First-principles data

PBEsol run on silver metaborate (AgBO2) (C2/c), (001) surface, 3.8 Å thick layer finished: calculated E_g (direct) = 2.913 eV
PBEsol run on disodium peroxide (NaO) (Cmce) finished: calculated E_g (direct) = 2.674 eV
HSE06 run on Al3InN2P2(11-20) (P3m1), 8.8 Å thick layer finished: calculated E_g (direct) = 1.159 eV
PBE0@PBE run on Ca2ZrSnS6 (P21/c), (010) surface, 7.0 Å film finished: calculated E_g (direct) = 2.955 eV
LDA run on Cd2MgCl6 (C2/m) finished: calculated E_g (direct) = 3.581 eV
HSE12s+SOC run on AuBa2N(11-20) (R-3m), 14.0 Å thick layer finished: calculated E_g (direct) = 1.011 eV
r2SCAN+SOC run on HgGeS (P3m1), (11-20) surface, 7.1 Å film finished: calculated E_g (direct) = 1.355 eV
HSE12+SOC run on Fr5HF4 (I4/m) finished: calculated E_g (direct) = 4.698 eV
HSE06 run on SrTeF6 (C2/m), (100) surface, 8.9 Å film finished: calculated E_g (direct) = 6.441 eV
HSE06 run on RbGeO6I (P312) finished: calculated E_g (direct) = 4.858 eV
HSEsol+SOC run on ZnSb2(100) (P21/c), 9.8 Å thick layer finished: calculated E_g (direct) = 1.181 eV
HSE06 run on Na6AsBi (P-6m2), (11-20) surface, 13.1 Å film finished: calculated E_g (direct) = 0.377 eV
HSE06 run on TiZr2HfO8 (Imm2) finished: calculated E_g (direct) = 4.306 eV
HSE06 run on lithium ozonide (LiO3) (Imm2), (100) surface, 5.4 Å thick layer finished: calculated E_g (direct) = 1.732 eV
HSE06 run on ZrSn2PtSe8 (C2) finished: calculated E_g (direct) = 1.174 eV, direction-averaged hole mass m_h (harmonic mean) = 0.429 mₑ
HSE06 run on CdInPS (R3m), (11-20) surface, 6.2 Å film finished: calculated E_g (direct) = 2.219 eV